{"formula": "gaseous Co(CO)2(NO)(SMe2)", "case": "name: dicarbonyl(dimethyl sulfide)(nitrosyl)cobalt", "xc": "r2SCAN-D4//ωB97X-D3(BJ)", "remark": "not checked against measurements", "adiabatic IE [eV]": 7.46, "vertical electron affinity (VEA) [eV]": 0.41, "adiabatic electron affinity (optimised anion fragmented but still loosely held together) [eV]": 0.97}
{"formula": "gaseous Co(NH2)(iPr-amd)", "case": "name: amido(N,N'-diisopropylacetamidinato)cobalt", "xc": "B2GP-PLYP-D3(BJ)//ωB97X-D3(BJ)", "remark": "not checked against measurements; a ground state's spin is unsure", "adiabatic IE [eV]": 7.26}
{"formula": "gaseous AsMe(SiMe3)", "case": "name: methyl(trimethylsilyl)arsenic", "xc": "ωB97M-V//ωB97X-D3(BJ)", "remark": "not checked against measurements", "adiabatic ionization potential with rearrangement of the cation [eV]": 7.17}
{"formula": "gaseous [MgF2]2", "case": "name: magnesium difluoride dimer", "xc": "ωB97M-V//ωB97X-D3(BJ)", "remark": "not checked against measurements; unsure, as CCSD(T) disagrees", "adiabatic IE [eV]": 11.94}